First-principles data

[r2SCAN meta-GGA] rhombohedral Hg1 O8 Sr4 Zn3 [R3̄m]: hole effective mass (harmonic mean over directions) = 1.354 m_0, energy relative to the composition-weighted average of SrZnO₂ and SrHgO₂ in their R3̄m forms = 7.159 meV/atom
[r2SCAN meta-GGA] rhombohedral Al1 Cr3 Hf2 [R3̄m], Al(Hf)× defect, 24-atom cell: avg. 1NN radial relaxation around the defect (+ outward, − inward) = -0.002 Å, displacement d_max of the most displaced host atom = 0.061 Å
[r²SCAN+D3(BJ)] rhombohedral H2 S2 Se1 Th2 [R3̄m], atomically thin sheet, 3 layers (remark: doubtful): hole effective mass (harmonic mean over directions) = 0.971 m_0
[r2SCAN meta-GGA] cubic barium disilicide (BaSi₂) [P4₃32], Ca(Ba) defect, 1 in 16: lattice parameter along the a axis = 6.715 Å, average nearest-neighbor distance at the 8-coordinate dopant site = 3.315 Å, relative change in volume per atom = -0.993 %
[GGA-PBEsol] EuHg3 [P63/mmc] (remark: not the ground state): C33 = 88.62 GPa, C44 = 16.35 GPa, highest spin moment of any atom = 6.826 μB, ν_VRH = 0.386, speed of sound (longitudinal, polycrystalline) = 2.300 km/s, transverse wave speed c_T in a polycrystalline solid = 0.992 km/s
[EAM (force field)] tetragonal Fe2 Ni1 Pd1 [I4/mmm]: minimum optical phonon frequency ω_min at the Γ point (imaginary modes negative) = 145.4 cm^-1
[DFT-LDA] RhAsS [P213], (110) surface, 8.1 Å film (remark: doubtful): electron work function = 4.82 eV
[r²SCAN+rVV10] cubic Co1 Ge1 Mg1 Ru1(1 1 0) surface [F4̄3m], 6.3 Å film (remark: doubtful: the cells may be in different spin or electronic states, so their differences needn't come from the stated change): electron work function = 4.20 eV
[r2SCAN meta-GGA] monoclinic Pd8 Sb1 Te2(1 0 0) surface [C2/m], 14.2 Å film: electron work function = 4.56 eV
[r²SCAN+D3(BJ)] trigonal C1 Mo4 N4 Ta1 [P3m1]: electronic DOS in a window of about ±0.4 eV centered on the Fermi energy = 0.391 states/eV per atom
[r²SCAN+D3(BJ)] Bi1 I2 O2 Y1, Br(I) defect (next to 1 Bi, 4 I, 4 O and 4 Y) in a sheet, 1 in 8: substitution energy E_sub = -0.55 eV
[GGA-PBEsol] tetragonal Fe1 Pt2 W1 [I4/mmm]: speed of sound (longitudinal, polycrystalline) = 5.069 km/s, transverse wave speed c_T in a polycrystalline solid = 2.762 km/s, θ_D from elastic constants = 380.2 K